Computed values

The initial uptake of Mo(CO)6 with no inhibitor on Ge(100)-(2×1), with one H on each dimer atom versus amorphous SiO2 with 4.1 OH per nm² (precursor at 10 Pa) was studied in transition-state theory on optB88-vdW//r²SCAN+rVV10 (no better than guessing on published processes) (remark: r2SCAN+rVV10 missed its lab check on sticking probabilities; first steps on ideal surfaces, not a film's selectivity; one patch of a glass that a learned potential made; the slab has a lower form; this approach missed its lab check on selectivity), where its log10 uptake rate ratio (H-terminated Ge/SiO2) at 150 °C equals -6.0, its log10 uptake rate ratio (H-terminated Ge/SiO2) at 250 °C equals -4.6 and its log10 uptake rate ratio (H-terminated Ge/SiO2) at 350 °C equals -3.6.